KNb0.5Sb0.5O3/SrSnO3 on KNbO3(001)
functional: a dielectric-dependent hybrid+SOC
remark: this method failed a lab check: barrier for electrons
CBM of SrSnO3 relative to KNb0.5Sb0.5O3: -0.201 eV